At the HSE06 level, RhGe₂ (Fm-3m, cubic) (using the RhSn₂ cell parameters) shows an electronic density of states near the Fermi level (within about 0.2 eV) of 0.395 states/eV per atom and an average Fermi velocity of 8.126 10⁵ m/s.
Experiment gives unstrained CdSe (sphalerite, F-43m) a density of 5.674 g/cm³. At the r²SCAN level, zinc-blende CdSe (F-43m, cubic) ((110) in-plane biaxial strain of -1.2%) shows a volumetric mass density of 5.561 g/cc, a mean nearest-neighbour distance of 2.645 angstrom, a distance from selenium to the closest atom in its first coordination shell of 2.645 angstrom, a largest Se–ligand distance in the first coordination shell of 2.651 angstrom and a strain perpendicular to the (110) plane of 1.248 %.
At the r²SCAN+D4 level, Cd2Zn3S2Se3 (Imm2) (+1% biaxial strain in the (001) plane) shows a computed band gap of 1.53 eV.
In the lab, unstrained Ta2O5 (phase not stated) shows an electronic permittivity of 4.84 (from refractive index squared) and a refractive index of 2.28 (at 400 nm). At the r²SCAN level, Ta2O5 (Cmmm) (+2.4% biaxial strain in the (010) plane, other dimensions held) shows a lowest zone-center optical phonon frequency (negative if imaginary) of -243.7 1/cm, an average high-frequency dielectric constant of 5.033 and a zero-frequency electronic refractive index (directional average) of 2.243.
At the LDA level, Pt3Al (Pm-3m) (+1.6% biaxial strain in the (110) plane) shows an electronic density of states near the Fermi level (within about 0.2 eV) of 0.669 states/eV per atom, an average Fermi velocity of 3.923 10⁵ m/s, a strain energy per atom of 10.88 meV/atom and an average in-plane stress (σ_xx + σ_yy)/2 (tensile > 0) of 7.525 GPa.
Measurements on Ge2N2O (phase not stated) find a refractive index of 1.8 (film, GeO2 layer nitrided by long ammonia anneal). At the HSE06+BSE level, Ge2N2O (Cmc21) shows a BSE refractive index at 589 nm of 2.106.
According to WC, BaMnGa₂Ge (P4/mmm, tetragonal) has an E_form of -0.40 eV atom⁻¹.
According to PBEsol, LaCu4Ag2 (I4/mmm) (remark: without LO-TO splitting) has a maximum zone-center phonon frequency (no LO-TO splitting) of 253 1/cm.
At the r²SCAN level, Mg2La (Fd-3m) (remark: without LO-TO splitting) shows a maximum zone-center phonon frequency (no LO-TO splitting) of 297 1/cm.
At the GW (G₀W₀@r²SCAN) level, KMg4Sb3 (R-3m) shows a computed band gap of 1.57 eV.
According to r²SCAN, LiYSTe (P3m1, trigonal) has a volume per atom of 26.7 Å³ per atom.
According to HSE06, LaGaOS₂ (Pca2₁, orthorhombic) has a volumetric mass density of 4.742 g/cc, a mean nearest-neighbour distance of 2.285 angstrom, a lattice constant a of 5.893 angstrom, a unit cell dimension b of 11.77 angstrom, a unit-cell parameter c of 5.829 angstrom and a mean first-shell distance at the S site of 2.281 angstrom.